Computed values

Formula, Symmetry, Functional, Result
La2PtGa2, C2/m, r2SCAN, "ε″ (interband, 0.5 eV) 72; ε″ (interband, 0.75 eV) 45; ε″ (interband, 1 eV) 37; ε″ (interband, 1.25 eV) 30; ε″ (interband, 1.5 eV) 22; ε″ (interband, 2 eV) 13"
TiTaB, Cmcm, r2SCAN, "ε″ (interband, 0.5 eV) 53; ε″ (interband, 0.75 eV) 33; ε″ (interband, 1 eV) 21; ε″ (interband, 1.25 eV) 19; ε″ (interband, 1.5 eV) 17; ε″ (interband, 2 eV) 13"
MgNiP, Pnma, r2SCAN, "ε″ (interband, 3 eV) 12; ε″ (interband, 5 eV) 9.0"
Ba2ScIrO6, Fm-3m, r2SCAN, "ε″ (interband, 3 eV) 1.8; ε″ (interband, 5 eV) 2.8"
Zr3Ni2RhAl3, P-62m, r2SCAN, "ε″ (interband, 3 eV) 15; ε″ (interband, 5 eV) 9.0"
Pd2Pt3, I4/mmm, r2SCAN, "ε″ (interband, 0.5 eV) 100; ε″ (interband, 0.75 eV) 64; ε″ (interband, 1 eV) 47; ε″ (interband, 1.25 eV) 37; ε″ (interband, 1.5 eV) 31; ε″ (interband, 2 eV) 19"
Ba3IrC4, C2/m, r2SCAN, "ε″ (interband, 0.5 eV) 5.4; ε″ (interband, 0.75 eV) 1.3; ε″ (interband, 1 eV) 0.81; ε″ (interband, 1.25 eV) 2.7; ε″ (interband, 1.5 eV) 4.3; ε″ (interband, 2 eV) 12"
SrNiAs2, Cmcm, r2SCAN, "ε″ (interband, 0.5 eV) 59; ε″ (interband, 0.75 eV) 35; ε″ (interband, 1 eV) 23; ε″ (interband, 1.25 eV) 17; ε″ (interband, 1.5 eV) 16; ε″ (interband, 2 eV) 12"
Y3Al11, Immm, r2SCAN, "ε″ (interband, 3 eV) 19; ε″ (interband, 5 eV) 5.5"
CaNiPdGa2, I-4m2, r2SCAN, "ε″ (interband, 3 eV) 7.8; ε″ (interband, 5 eV) 5.2"
VFe4Ni3, Immm, r2SCAN, "ε″ (interband, 3 eV) 19; ε″ (interband, 5 eV) 6.4"
SrPd2As2, P4/mmm, r2SCAN, "ε″ (interband, 0.5 eV) 58; ε″ (interband, 0.75 eV) 34; ε″ (interband, 1 eV) 19; ε″ (interband, 1.25 eV) 14; ε″ (interband, 1.5 eV) 9.2; ε″ (interband, 2 eV) 13"